DFT results

r2SCAN run on InGaZnO4 (amorphous, quench rate = 270 K/ps), Ga atom (bonded to 4 O at 1.82 to 1.86 Å), quenched sample no. 6, free of defects (remark: such values missed their lab check; a learned potential made the glass) finished: nuclear quadrupole coupling constant C_Q of ⁷¹Ga = 12.0 MHz, EFG asymmetry parameter η = 0.42
LAK on r2SCAN geometries run on amorphous Ga2O3, Ga atom (bonded to 5 O at 1.90 to 1.97 Å) (the lower in coupling of 2 such), defect-free, quenched sample 2 (remark: such values missed their lab check; a learned potential made the glass) finished: nuclear quadrupole coupling constant C_Q of ⁷¹Ga = 16.1 MHz
HSE06 on r2SCAN geometries run on amorphous In-Ga-Zn-O (In:Ga:Zn = 1:3:2), Ga atom (bonded to 4 O; 3.12 Å from the defect) at an O vacancy holding one H (charge +1; as H on metal; the missing O was bonded to 1 In and 2 Ga; nearest metals Ga at 1.8 Å, In at 2.1 Å, Ga at 2.8 Å, Ga at 3.2 Å and Ga at 3.2 Å) (remark: such values missed their lab check; a learned potential made the glass) finished: nuclear quadrupole coupling constant C_Q of ⁷¹Ga = 17.9 MHz
r2SCAN run on amorphous In-Ga oxide (In:Ga = 1:1), Ga atom (bonded to 4 O at 1.82 to 1.92 Å), defect-free, quenched sample 2 (remark: such values missed their lab check; a learned potential made the glass) finished: nuclear quadrupole coupling constant C_Q of ⁷¹Ga = 18.0 MHz, EFG asymmetry parameter η = 0.11